First-principles data

compound; space group; system; experimental value; method; remark; result
Pd12Au3Bi; P4/mmm; neutral Au vacancy (site 1 of 2), 32-atom cell, from the pure elements; -; r2SCAN; -; formation energy E_f 1.7 eV
AuPdO₂; P6₃/mmc, hexagonal; indium atom occupying a gold lattice site, 1-in-8 replacement; -; TM; -; density of electronic states g(E) within roughly 0.4 eV on either side of the Fermi level 0.569 states/eV per atom
SnAlZn₂Ca; F222, orthorhombic; -; -; HSE06; -; V/N 21 A^3/atom
MgAg2SiS4; I-42m; (100) surface, 8.2 Å film; -; r2SCAN+D3(BJ); -; E_vac − E_VBM 5.8 eV
Al₅CuY₃; -; (101̄0)-oriented film, around 12 Å in thickness, indices relative to the ordered structure's axes, outermost Y exchanged for La; -; r2SCAN; -; density of electronic states g(E) within roughly 0.2 eV on either side of the Fermi level 0.527 states/eV per atom
Ba2ZnNAs; P21/m; (010) surface, 4.1 Å film; -; HSE06; -; E_vac − E_VBM 2.6 eV
Fe2GeSi; P4/mmm; (110) surface, 3.9 Å film; -; PBEsol; -; "density of electronic states g(E) within roughly 0.2 eV on either side of the Fermi level 1.142 states/eV per atom; spin polarization near EF -53.77 %; largest atomic spin magnetic moment 1.499 μB"
Y4Co2Ni6SiGe7; I-42m; -; -; PBEsol+DMFT; -; computed electronic band gap 0.0 eV
RhNiP; P31m; S substituting for P (3-fold site), 1 in 9; -; rVV10; doubtful: it includes the strain energy of another functional's geometry; substitution energy E_sub 0.8 eV
Na2BaMgP2O8; P-3; -; -; HSE06; -; "computed largest energy gap near the Fermi level 7.027 eV; computed E_LUMO − E_HOMO 7.027 eV"
PbS; P21/m; Sn substituting for Pb (6-fold site), 1 in 16; undoped PbS (Fm-3m): band gap 0.41 eV (direct); r2SCAN; -; "computed largest energy gap near the Fermi level 1.091 eV; computed E_LUMO − E_HOMO 1.091 eV"
(0001)-oriented BiCo₃La₃ surface; P6₃/m, hexagonal; film thickness 10.6 Å; -; r2SCAN; -; "density of electronic states g(E) within roughly 0.2 eV on either side of the Fermi level 0.572 states/eV per atom; spin polarization near EF -7.07 %; largest atomic spin magnetic moment 1.860 μB"
(100)-oriented NbNaK₂Se₄ surface; I4̄2m, tetragonal; film thickness 12.0 Å; -; LDA; -; electron affinity χ 4.2 eV
Co₇Ti₄Ge₆; Im3̄m, cubic; zirconium atom occupying a titanium lattice site, 1-in-8 replacement; -; HSE06; -; density of electronic states g(E) within roughly 0.4 eV on either side of the Fermi level 0.579 states/eV per atom
NiAl₇Cu₄O₁₆; C222₁, orthorhombic; intermediate defect pair; -; PBEsol; -; "density of electronic states g(E) within roughly 0.4 eV on either side of the Fermi level 0.482 states/eV per atom; spin polarization near EF -61.41 %; total spin moment per cell 5.997 μB; largest atomic spin magnetic moment 0.547 μB"
(100)-oriented Ba₂Ca₂SbBiS surface; I4mm, tetragonal; film thickness 10.4 Å; -; HSEsol; -; electron affinity χ 1.8 eV
(110)-oriented ZnPt₅Co₄ surface; P4/mmm, tetragonal; film thickness 3.8 Å; -; WC; doubtful: it includes the strain energy of another functional's geometry; surface energy 2.5 J/m2
NbTa₇C₈; P2/m, monoclinic; silicon atom occupying a carbon lattice site (site 4 of 4), 1-in-16 replacement; -; r2SCAN; -; substitution energy E_sub 3.9 eV
(001)-oriented Ca₂BN₂F surface; Pnma, orthorhombic; film thickness 5.0 Å; -; HISS; -; E_vac − E_VBM 4.4 eV
(010)-oriented Pb₄SSeTe₂ surface; C2/m, monoclinic; film thickness 4.4 Å; -; r2SCAN; -; computed lowest direct bandgap 1.766 eV
SnMnLi₂Se₄; I4̄, tetragonal; chromium atom occupying a manganese lattice site, 1-in-4 replacement; -; PBEsol+DMFT; -; "maximum long-time d-shell magnetic moment in the paramagnetic phase 4.797 μB; maximum equal-time d-shell moment 4.819 μB"
Ga₃In₅Te₈; I4/mmm, tetragonal; neutral tellurium-on-gallium antisite defect (site 1 of 2), 32 atoms/cell; -; LDA; -; density of electronic states g(E) within roughly 0.4 eV on either side of the Fermi level 0.412 states/eV per atom
Nb₃TaBaO₆; I4/mmm, tetragonal; -; -; PBEsol+DMFT; -; computed electronic band gap 0.0 eV
(100)-oriented Sn₂PtPd₂ surface; Cmc2₁, orthorhombic; film thickness 8.6 Å; -; PBEsol; -; WF 4.7 eV
Zn₃La₂Ca; P4/mmm, tetragonal; -; -; r2SCAN; -; "unit-cell parameter a 3.734 Å; lattice parameter c 11.15 Å"
TiRb₂KCl₆; R3̄, rhombohedral; -; -; HSE06; -; "largest atomic spin magnetic moment 0.881 μB; energy relative to the composition-weighted average of K₃TiCl₆ and Rb₃TiCl₆ in their R3̄ forms -9.017 meV per atom"
Ga₄GeSb₂Te; I4̄2m, tetragonal; -; -; HISS; doubtful; CBM effective mass 0.06 mₑ
(100)-oriented LaBa₄O₅ surface; I4, tetragonal; film thickness 17.1 Å; -; HSE06; -; WF 2.4 eV
IrCo₅Cr₂; I4/mmm, tetragonal; -; -; r2SCAN; doubtful: the cell and its end members may not have kept one structure; energy relative to the composition-weighted average of CrIr₃ and CrCo₃ in their Pm3̄m forms -14.44 meV per atom
Ba₈Sb₄OH₂; I4/mmm, tetragonal; neutral hydrogen vacancy defect, 30 atoms/cell; -; HSE06; -; "computed largest energy gap near the Fermi level 0.527 eV; computed E_LUMO − E_HOMO 0.470 eV; total spin moment per cell 1 μB; largest atomic spin magnetic moment 0.088 μB"
(112̄0)-oriented AlIrBaO₆ surface; P312, trigonal; film thickness 7.6 Å; -; TM; doubtful: it includes the strain energy of another functional's geometry; surface energy 0.8 J/m2
MnCaGe₂O₇; C2, monoclinic; lead atom occupying a germanium lattice site, 1-in-6 replacement; -; HSEsol; -; "computed largest energy gap near the Fermi level 2.744 eV; computed E_LUMO − E_HOMO 2.744 eV; total spin moment per cell 9 μB; largest atomic spin magnetic moment 2.717 μB"